Calculated properties

## U2SbN2 (I4/mmm)
r2SCAN meta-GGA results
field gradient Vzz (Sb): -2.34 ×10²¹ V/m²
field gradient's asymmetry (Sb): 0.89
quadrupole coupling size (Sb): 30.7 MHz
highest NQR line (Sb): 8.27 MHz
field gradient Vzz (N): -0.32 ×10²¹ V/m²
field gradient's asymmetry (N): 0.98

## Pd$_{8}$LaCaB$_{2}$ (P6/mmm, #191)
r2SCAN meta-GGA results
field gradient Vzz (Ca): 3.20 ×10²¹ V/m²
field gradient's asymmetry (Ca): 0.00
quadrupole coupling size (Ca): 3.16 MHz
highest NQR line (Ca): 0.676 MHz
field gradient Vzz (La): 16.6 ×10²¹ V/m²
field gradient's asymmetry (La): 0.00

## C$_{7}$H$_{10}$CuN$_{2}$O$_{6}$ (P-1, #2)
r2SCAN+rVV10 results
field gradient Vzz (Cu): -11.5 ×10²¹ V/m²
field gradient's asymmetry (Cu): 0.10
quadrupole coupling size (Cu): 61.0 MHz
highest NQR line (Cu): 30.6 MHz

## C$_{32}$H$_{22}$CuF$_{2}$N$_{6}$S$_{4}$ (C2/m, #12)
r2SCAN+rVV10 results
field gradient Vzz (Cu): 3.80 ×10²¹ V/m²
field gradient's asymmetry (Cu): 0.54
quadrupole coupling size (Cu): 20.2 MHz
highest NQR line (Cu): 10.6 MHz
field gradient Vzz (S): 18.8 ×10²¹ V/m²
field gradient's asymmetry (S): 0.22

## Sc2HfZn3 (P-3m1)
r2SCAN meta-GGA results
field gradient Vzz (Sc): 0.46 ×10²¹ V/m²
field gradient's asymmetry (Sc): 0.18
quadrupole coupling size (Sc): 2.45 MHz
highest NQR line (Sc): 0.524 MHz
field gradient Vzz (Hf): -5.93 ×10²¹ V/m²
field gradient's asymmetry (Hf): 0.16

## LaSb3Te6 (P21/m)
r2SCAN+rVV10 results
field gradient Vzz (La): -3.40 ×10²¹ V/m²
field gradient's asymmetry (La): 0.12
quadrupole coupling size (La): 17.0 MHz
highest NQR line (La): 3.63 MHz

## CaLaNi2Pt6B2 (Cmmm)
r2SCAN meta-GGA results
field gradient Vzz (Ca): 2.56 ×10²¹ V/m²
field gradient's asymmetry (Ca): 0.27
quadrupole coupling size (Ca): 2.53 MHz
highest NQR line (Ca): 0.538 MHz
field gradient Vzz (La): 14.1 ×10²¹ V/m²
field gradient's asymmetry (La): 0.11

## CuRh$_{5}$Sc$_{2}$Si$_{2}$ (P4/mbm, #127)
r2SCAN meta-GGA results
field gradient Vzz (Sc): -2.32 ×10²¹ V/m²
field gradient's asymmetry (Sc): 0.04
quadrupole coupling size (Sc): 12.3 MHz
highest NQR line (Sc): 2.64 MHz
field gradient Vzz (Cu): 1.27 ×10²¹ V/m²
field gradient's asymmetry (Cu): 0.00

## Al$_{4}$PtSr (Cmcm, #63)
r2SCAN meta-GGA results
field gradient Vzz (Sr): 4.86 ×10²¹ V/m²
field gradient's asymmetry (Sr): 0.19
quadrupole coupling size (Sr): 35.9 MHz
highest NQR line (Sr): 5.96 MHz

## Co2MoSi (P4/mmm)
r2SCAN meta-GGA results
field gradient Vzz (Co): -0.55 ×10²¹ V/m²
field gradient's asymmetry (Co): 0.00
quadrupole coupling size (Co): 5.60 MHz
highest NQR line (Co): 1.20 MHz
field gradient Vzz (Mo): 0.24 ×10²¹ V/m²
field gradient's asymmetry (Mo): 0.00

## cesium fluorochromate (Cc, no. 9)
r2SCAN meta-GGA results
field gradient Vzz (Cs): -3.22 ×10²¹ V/m²
field gradient's asymmetry (Cs): 0.08
quadrupole coupling size (Cs): 0.267 MHz
highest NQR line (Cs): 0.057 MHz
field gradient Vzz (Cr): 4.82 ×10²¹ V/m²
field gradient's asymmetry (Cr): 0.14

## Ca4BiAsI2 (P2/m)
r2SCAN+rVV10 results
field gradient Vzz (Bi): 10.4 ×10²¹ V/m²
field gradient's asymmetry (Bi): 0.86
quadrupole coupling size (Bi): 106 MHz
highest NQR line (Bi): 16.5 MHz
field gradient Vzz (As): 3.38 ×10²¹ V/m²
field gradient's asymmetry (As): 0.84

## YInP$_{2}$O$_{8}$ (I-4m2, #119)
r2SCAN meta-GGA results
field gradient Vzz (Y): -1.95 ×10²¹ V/m²
field gradient's asymmetry (Y): 0.00
field gradient Vzz (In): -3.93 ×10²¹ V/m²
field gradient's asymmetry (In): 0.00
quadrupole coupling size (In): 73.4 MHz
highest NQR line (In): 12.2 MHz

## MoLaN$_{3}$ (R3c, #161)
r2SCAN meta-GGA results
field gradient Vzz (La): 5.13 ×10²¹ V/m²
field gradient's asymmetry (La): 0.00
quadrupole coupling size (La): 25.5 MHz
highest NQR line (La): 5.47 MHz
field gradient Vzz (Mo): 6.78 ×10²¹ V/m²
field gradient's asymmetry (Mo): 0.00

## Sn$_{4}$Pt$_{3}$IrSr$_{2}$ (P-4m2, #115)
r2SCAN meta-GGA results
field gradient Vzz (Sr): 1.51 ×10²¹ V/m²
field gradient's asymmetry (Sr): 0.48
quadrupole coupling size (Sr): 11.2 MHz
highest NQR line (Sr): 1.83 MHz

## AuCuSe$_{4}$ (P2$_{1}$/m, #11)
r2SCAN meta-GGA results
field gradient Vzz (Cu): -1.67 ×10²¹ V/m²
field gradient's asymmetry (Cu): 0.23
quadrupole coupling size (Cu): 8.90 MHz
highest NQR line (Cu): 4.49 MHz

## BaRhIrGa2 (I-4m2)
r2SCAN meta-GGA results
field gradient Vzz (Ga): 3.76 ×10²¹ V/m²
field gradient's asymmetry (Ga): 0.94
quadrupole coupling size (Ga): 15.5 MHz
highest NQR line (Ga): 8.84 MHz

## Fr2RbCoF6 (Immm)
r2SCAN+U results
field gradient Vzz (Co): 23.6 ×10²¹ V/m²
field gradient's asymmetry (Co): 0.08
quadrupole coupling size (Co): 240 MHz
highest NQR line (Co): 51.3 MHz

## PdNi$_{3}$Y$_{2}$As$_{4}$ (P-4m2, #115)
r2SCAN meta-GGA results
field gradient Vzz (Y): -0.74 ×10²¹ V/m²
field gradient's asymmetry (Y): 0.17

## CrAgRb$_{2}$Se$_{4}$ (Fddd, #70)
r2SCAN+rVV10 results
field gradient Vzz (Cr): 2.13 ×10²¹ V/m²
field gradient's asymmetry (Cr): 0.14
quadrupole coupling size (Cr): 7.74 MHz
highest NQR line (Cr): 3.88 MHz
field gradient Vzz (Se): -8.99 ×10²¹ V/m²
field gradient's asymmetry (Se): 0.59

## PrPtSb (P63mc)
r2SCAN meta-GGA results
field gradient Vzz (Sb): -7.24 ×10²¹ V/m²
field gradient's asymmetry (Sb): 0.00
quadrupole coupling size (Sb): 95.0 MHz
highest NQR line (Sb): 28.5 MHz

## Co$_{3}$Ge (Cmcm, #63)
r2SCAN meta-GGA results
field gradient Vzz (Ge): 5.41 ×10²¹ V/m²
field gradient's asymmetry (Ge): 0.50
quadrupole coupling size (Ge): 25.6 MHz
highest NQR line (Ge): 4.18 MHz

## Co$_{2}$Zr$_{2}$Ge (C2/c, #15)
r2SCAN meta-GGA results
field gradient Vzz (Zr): 4.64 ×10²¹ V/m²
field gradient's asymmetry (Zr): 0.75
quadrupole coupling size (Zr): 19.7 MHz
highest NQR line (Zr): 5.44 MHz
field gradient Vzz (Co): -3.10 ×10²¹ V/m²
field gradient's asymmetry (Co): 0.90

## Pd$_{2}$LiS$_{3}$ (R-3m, #166)
r2SCAN+rVV10 results
field gradient Vzz (Li): -0.02 ×10²¹ V/m²
field gradient's asymmetry (Li): 0.00
quadrupole coupling size (Li): 0.019 MHz
highest NQR line (Li): 0.010 MHz
field gradient Vzz (S): -3.51 ×10²¹ V/m²
field gradient's asymmetry (S): 0.48